Calculated properties

LaTh3Co2C4H2 in C2 / r2SCAN meta-GGA (remark: the magnetic order is undecided) / net magnetization: 0.1 μB per atom
MnO4Sn in Pbcn / the learned potential PET-OMATPES, at its own relaxed structure and not DFT's / volume after relaxation with a machine learning potential: 10.57 Å³ per atom / E_f (MLIP energies, MLIP-relaxed geometries): -1.879 eV atom⁻¹ / machine-learned force field energy above the hull of competing phases at MLFF-optimised geometries: 54 meV/atom